formula & theory & remark & result \\
\hline
Pm-3m LaMg(110) on Cmcm V2B3(111) & r²SCAN+rVV10 & - & interface separation energy 2.90 J m⁻²; smallest cross-interface atomic separation 2.27 Å; contact potential difference -1.46 eV \\
ZnAs$_2$ (100)/CaGeN$_2$ (001) & r²SCAN+rVV10 & - & interface separation energy 1.41 J m⁻²; smallest cross-interface atomic separation 1.87 Å; interfacial dipole 0.23 eV \\
Fm-3m PbSe(100) on P-3m1 HfS2(0001) & r²SCAN+rVV10 & - & interface separation energy 0.35 J m⁻²; smallest cross-interface atomic separation 3.39 Å; interfacial dipole -0.57 eV \\
V$_2$AlC (10$\bar{1}$0)/SrBi$_2$O$_4$ (100) & r²SCAN+rVV10 & this method failed a lab check: work of separation & interface separation energy 0.79 J m⁻² \\
ZrRh$_3$ (100)/YP (100) & r²SCAN+rVV10 & - & interface separation energy 4.22 J m⁻²; smallest cross-interface atomic separation 2.40 Å; contact potential difference 0.74 eV \\
ZnAl$_2$Te$_4$ (100)/NbRuSb (100) & r²SCAN+rVV10 & - & interface separation energy 1.24 J m⁻²; smallest cross-interface atomic separation 2.51 Å; interfacial dipole 1.88 eV \\
NaLuS$_2$ (10$\bar{1}$4)/BaSnO$_3$ (110) & r²SCAN+rVV10 & - & interface separation energy 0.96 J m⁻²; smallest cross-interface atomic separation 2.12 Å; interfacial dipole 0.28 eV \\
CuAlS$_2$ (110)/ZnGeP$_2$ (110) & r²SCAN+rVV10 & - & interface separation work (W$_{sep}$) 1.68 J m⁻²; min. cross-interface atomic distance 2.23 Å; interfacial dipole 0.03 eV \\
HgI$_2$ (001)/BaMg$_2$P$_2$ (10$\bar{1}$1) & r²SCAN+rVV10 & - & interface separation energy 0.52 J m⁻²; smallest cross-interface atomic separation 2.57 Å; interfacial dipole 1.69 eV \\
ZrSiSe (001)/TiW (100) [bcc (100)] & r²SCAN+rVV10 & - & interface separation energy 1.80 J m⁻²; smallest cross-interface atomic separation 2.44 Å; contact potential difference 1.10 eV \\
monoclinic MoO$_2$ (10$\bar{1}$)/AlGaAs$_2$ (100) [zincblende (110)] & r²SCAN+rVV10 & this method failed a lab check: work of separation & interface separation energy 1.03 J m⁻² \\
Si$_2$CN$_4$ (100)/Th$_3$P$_4$ (110) & r²SCAN+rVV10 & - & interface separation energy 1.34 J m⁻²; smallest cross-interface atomic separation 2.18 Å; interfacial dipole 1.18 eV \\
Co$_2$AlSi$_2$ (11$\bar{2}$0)/MgF$_2$ (110) & r²SCAN+rVV10 & this method failed a lab check: work of separation & interface separation energy 0.64 J m⁻² \\
P42/mnm RuO2(110) on R-3m Sb(0001) & r²SCAN+rVV10 & - & interface separation energy 0.88 J m⁻²; smallest cross-interface atomic separation 2.01 Å; contact potential difference 1.21 eV \\
LuN (100)/AcBr$_3$ (11$\bar{2}$0) & r²SCAN+rVV10 & - & interface separation energy 0.25 J m⁻²; smallest cross-interface atomic separation 2.88 Å; interfacial dipole 0.21 eV \\
Sb$_2$Se$_3$ (100)/IrP$_3$ (110) & r²SCAN+rVV10 & - & interface separation energy 0.88 J m⁻²; smallest cross-interface atomic separation 2.30 Å; interfacial dipole 0.43 eV \\